Calculated properties

With DFT (PBEsol), we obtain for Bi2Sb (C2/m) (+2% uniaxial deformation along [001], cell otherwise fixed) a mean distance to the nearest neighbour of 3.012 Å, a shortest distance from Sb to its first shell of neighbours of 2.957 Å and a longest distance from Sb to its first shell of neighbours of 3.394 Å.
With hybrid DFT (HSE06), we obtain for Mg3Hg3Se2Te4 (P3m1) (at the lattice parameters of Cd3Hg3Se2Te4) a calculated band gap of 0.86 eV.
Calculations on HgZnS2 (Cm) (+3% uniaxial strain along [010], other dimensions held) with HSE06@PBE yield a calculated smallest direct gap of 1.444 eV.
Calculations on GeSb2S4 (R3m) (uniaxially strained by +0.5% along [0001]) with r²SCAN+rVV10 (remark: doubtful: the gap is so narrow that the bands may be inverted) yield a mean electron mass of 0.27 m_e.
With DFT (r2SCAN), we obtain for rock-salt PbSe (Fm-3m) a melting point of 1304 K. When PbSe (Fm-3m) is measured, the melting point is 1361 K (galenite).
Calculations on MnFe5Co (Cm) (under biaxial strain of +0.5% in the (100) plane) with DFT (PBE) yield a volume of 11.5 Å³/atom.
Calculations on Ag3Ga5 (Amm2) with PET-OMat-S (machine-learned potential) yield an energy of formation of 0.00 eV/atom.
With SevenNet-l3i5 (machine-learned potential), we obtain for LaHo3N4 (Pm-3m) a lowest optical phonon at the zone centre (negative if imaginary) of 78.03 cm⁻¹.